Computed values

formula; symmetry; case; method; result
Li5F3Cl2; R-3m; -; r²SCAN; "lattice parameter a 3.194 angstrom; c-axis length 38.20 angstrom; theoretical density 2.400 g/cc; average nearest-neighbor distance 2.195 angstrom; shortest Cl–neighbor distance in the first coordination shell 2.405 angstrom; largest Cl–ligand distance in the first coordination shell 2.406 angstrom"
Bi2MnTe4; -; 2D slab; GGA-PBE; "lattice parameter a 4.340 angstrom; average nearest-neighbor distance 3.003 angstrom; height difference Δz between the highest and lowest atoms 10.89 angstrom"
Co3RhRu2Ta2; C2/m; -; GGA-PBEsol; "lattice parameter a 9.097 angstrom; length of lattice vector b 5.304 angstrom; c-axis length 5.279 angstrom; theoretical density 13.40 g/cc; average nearest-neighbor distance 2.633 angstrom; cell angle beta (conventional cell) 124.8 deg"
SnPbSTe; R3m; +2.4% isotropic strain within the (11-20) plane; GGA-PBE; "lattice parameter a 4.442 angstrom; c-axis length 22.09 angstrom; theoretical density 6.541 g/cc; average nearest-neighbor distance 2.970 angstrom; shortest S–neighbor distance in the first coordination shell 2.890 angstrom; largest S–ligand distance in the first coordination shell 3.292 angstrom"